Simulation summary

| Compound | Space group | System | Functional | Remark | Result | experiment |
|---|---|---|---|---|---|---|
| BaO₆SrTi₂ | Pm | biaxially strained by +1.6% in the (100) plane | DFT-PBE | - | hole conductivity effective mass (directional harmonic mean) 1.225 m0 | - |
| Al4B4N7P | Pmm2 | - | r²SCAN+rVV10 | - | hole conductivity effective mass (directional harmonic mean) 1.088 m0 | - |
| BaO₆PbZr₂ | Pmm2 | - | DFT (r2SCAN) | doubtful | hole conductivity effective mass (directional harmonic mean) 1.721 m0 | - |
| periclase (MgO) | - | biaxially strained by -1.6% in the (001) plane | DFT-PBE | - | hole conductivity effective mass (directional harmonic mean) 0.964 m0; E_strain 5.146 meV atom⁻¹; average in-plane stress (tensile positive) -5.444 GPa | - |
| AlGaIn₃N₈Y₃ | Cm | +2.4% [001] uniaxial strain, lateral dimensions fixed | DFT (LDA) | - | hole conductivity effective mass (directional harmonic mean) 1.125 m0; E_strain 4.169 meV atom⁻¹; tension-positive uniaxial stress 4.245 GPa | - |
| rock-salt PbS | - | uniaxial strain ε = +1.6% along [001] | GLLB-SC | - | hole conductivity effective mass (directional harmonic mean) 0.178 m0 | unstrained PbS (halite, Fm-3m): hole mass 0.1 m_e (density-of-states) |
| Ca₂F₂O | Cmmm | under 4.5 GPa pressure | DFT-PBEsol | doubtful | hole conductivity effective mass (directional harmonic mean) 2.449 m0 | - |
| HInO₂ | Pmn2₁ | uniaxial strain ε = +3% along [001] | DFT-PBE | doubtful | hole conductivity effective mass (directional harmonic mean) 1.638 m0 | - |
| B₂BaC₆ | Amm2 | - | PW91 | - | hole conductivity effective mass (directional harmonic mean) 0.284 m0 | - |
| Ge₄S₂SeTe | Cm | - | DFT (LDA) | - | hole conductivity effective mass (directional harmonic mean) 0.529 m0 | - |
| AlN₂O₈Sc | C2 | - | DFT-PBE | doubtful | hole conductivity effective mass (directional harmonic mean) 5.173 m0 | - |
| Ba₃O₉Ti₂Zr | Amm2 | +3% (100) biaxial strain, out-of-plane dimension fixed | DFT-PBE | - | hole conductivity effective mass (directional harmonic mean) 1.528 m0; average in-plane stress (tensile positive) 5.385 GPa | - |
| BaCaO₆Ti₂ | P4/mmm | - | GLLB-SC | doubtful | hole conductivity effective mass (directional harmonic mean) 1.810 m0 | - |
| MgZn4O5 | R3m | +1% biaxial strain in the (0001) plane, other dimensions held | DFT (r2SCAN) | - | hole conductivity effective mass (directional harmonic mean) 0.696 m0 | - |
| ZrO2 | P42/nmc | - | DFT-PBEsol | doubtful | hole conductivity effective mass (directional harmonic mean) 1.566 m0 | - |
| löllingite-type As₂Ru | - | uniaxial strain ε = +0.75% along [010] | DFT (r2SCAN) | - | hole conductivity effective mass (directional harmonic mean) 0.292 m0; E_strain 1.057 meV atom⁻¹; tension-positive uniaxial stress 2.673 GPa | - |
| LaTeCl | P4/nmm | -3.6% uniaxial strain along [110], other dimensions held | DFT (r2SCAN) | - | hole conductivity effective mass (directional harmonic mean) 0.522 m0; E_strain 14.96 meV atom⁻¹; tension-positive uniaxial stress -4.789 GPa | - |
| ordered Cd₀.₅Mg₀.₅Se | Cm | same cell size and shape as CdMnSe₂ | DFT-PBEsol | - | hole conductivity effective mass (directional harmonic mean) 0.349 m0 | - |
| InN₅Sc₂Y₂ | R3m | uniaxial strain ε = -2.25% along [0001] | DFT-PBEsol | - | hole conductivity effective mass (directional harmonic mean) 0.632 m0; E_strain 6.600 meV atom⁻¹; tension-positive uniaxial stress -7.061 GPa | - |
| 8H-CSi | - | uniaxial strain ε = -0.75% along [112̄0] | DFT-PBE | - | hole conductivity effective mass (directional harmonic mean) 0.681 m0; E_strain 0.863 meV atom⁻¹; tension-positive uniaxial stress -3.485 GPa | unstrained CSi (alpha, wurtzite, P63mc): hole mass 1 m_e (300 K) |
| BiCl₆K₂Rb | Fm3̄m | under 4.5 GPa pressure | DFT-PBEsol | - | hole conductivity effective mass (directional harmonic mean) 0.628 m0 | - |
| BGa₂P₃ | Imm2 | biaxially strained by -3% in the (001) plane | DFT-PBEsol | - | hole conductivity effective mass (directional harmonic mean) 0.243 m0; E_strain 19.08 meV atom⁻¹; average in-plane stress (tensile positive) -6.286 GPa | - |
| GeSi₁₁ | P4̄m2 | biaxially strained by +2.4% in the (001) plane | revPBE | doubtful: the gap is so narrow that the bands may be inverted | hole conductivity effective mass (directional harmonic mean) 0.191 m0 | - |
| Br₂ILi₃ | I4/mmm | - | DFT-PBEsol | - | hole conductivity effective mass (directional harmonic mean) 0.713 m0 | - |
| YInAlN3 | P21 | +2.4% shear strain between [100] and [010] | DFT-PBEsol | doubtful | hole conductivity effective mass (directional harmonic mean) 1.882 m0 | - |
| alpha-NaS | - | biaxially strained by +1% in the (0001) plane | DFT (LDA) | - | hole conductivity effective mass (directional harmonic mean) 1.025 m0 | - |
| ordered GeSe₀.₂₅S₀.₇₅ | Pm | - | rev-vdW-DF2 | - | hole conductivity effective mass (directional harmonic mean) 0.469 m0 | - |
| CsPbBrCl2 | P4/mmm | -2% biaxial strain in the (100) plane | DFT-PBEsol | - | hole conductivity effective mass (directional harmonic mean) 0.133 m0; E_strain 6.726 meV atom⁻¹; average in-plane stress (tensile positive) -1.398 GPa | - |
| Pb2WMoO8 | I-4 | +3% biaxial strain in the (100) plane | optB88-vdW | doubtful | hole conductivity effective mass (directional harmonic mean) 1.691 m0 | - |
| Zn2PI | R3m | - | DFT-PBEsol | - | hole conductivity effective mass (directional harmonic mean) 0.229 m0; Voigt–Reuss–Hill shear modulus 13.27 GPa; isotropic Young's modulus in the Voigt–Reuss–Hill (VRH) scheme 34.98 GPa; elastic tensor component C11 99.12 GPa; elastic tensor component C12 38.50 GPa | - |
| SiGeN2O | Cc | +1% uniaxial strain along [100] | DFT-PBE | doubtful | hole conductivity effective mass (directional harmonic mean) 4.481 m0 | - |
| Al₂Ga₄InN₈Y | Pm | - | DFT-PBEsol | - | hole conductivity effective mass (directional harmonic mean) 0.861 m0 | - |